Simulation summary

With r2SCAN, we obtain for PdBa2PH(010) surface (P21/m) (thickness t = 6.6 Å) a CBM depth below vacuum of 1.61 eV.
Calculations on CdPb2STe2(10-10) surface (P-3m1) (thickness t = 11.3 Å) with r2SCAN yield an ionisation energy of 4.69 eV.